Calculated properties

## CrN2Ni [I-42d]
r²SCAN results
states at the Fermi level: 0.28 per eV per atom

## Au4SnSr5 [P4/mmm]
r²SCAN results
states at the Fermi level: 0.60 per eV per atom

## Al3Pd3Y2Zr [Amm2]
r²SCAN results
states at the Fermi level: 0.63 per eV per atom

## Fe8MnY3 [R3m]
r²SCAN results
states at the Fermi level: 1.09 per eV per atom

## Ga3GePt4Y2 [P-4m2]
r²SCAN results
states at the Fermi level: 0.29 per eV per atom

## Al3Cu2Pd2 [R-3m]
r²SCAN results
states at the Fermi level: 0.24 per eV per atom

## AuPd8Sb2 [Cm]
r²SCAN results
states at the Fermi level: 0.45 per eV per atom

## AgGa5Zn4 [C2/m]
r²SCAN results
states at the Fermi level: 0.32 per eV per atom

## Pd6RuV2 [C2/m]
r²SCAN results
states at the Fermi level: 0.90 per eV per atom

## Pa2Si3Zn [P-6m2]
r²SCAN results
states at the Fermi level: 1.00 per eV per atom

## Al5CaPd2 [Immm]
r²SCAN results
states at the Fermi level: 0.29 per eV per atom

## La4As2P [Cmcm]
r2SCAN+rVV10 results
states at the Fermi level: 0.51 per eV per atom

## OScY2Zn [P4/mmm]
r²SCAN results
states at the Fermi level: 0.44 per eV per atom

## Zr6NbAl5 [P2/m]
r²SCAN results
states at the Fermi level: 0.69 per eV per atom

## CoFe2GaN [P4/mmm]
r²SCAN results
states at the Fermi level: 0.56 per eV per atom

## CeGa6Pd [P4/mmm]
r²SCAN results
states at the Fermi level: 0.33 per eV per atom

## ScTiAl [P63/mmc]
r²SCAN results
states at the Fermi level: 0.44 per eV per atom

## Cr4HfSc [F222]
r²SCAN results
states at the Fermi level: 1.03 per eV per atom

## AgTa4Te8 [R-3m]
r2SCAN+rVV10 results
states at the Fermi level: 0.57 per eV per atom

## Cd3Tb [P63/mmc]
r²SCAN results
states at the Fermi level: 0.46 per eV per atom

## InGaSn6 [P4/mmm]
r²SCAN results
states at the Fermi level: 0.49 per eV per atom

## LaNiCu [P-6m2]
r²SCAN results
states at the Fermi level: 0.65 per eV per atom

## YZr2In [P4/mmm]
r²SCAN results
states at the Fermi level: 0.88 per eV per atom

## AsCr2Ni9 [P-1]
r²SCAN results
states at the Fermi level: 1.08 per eV per atom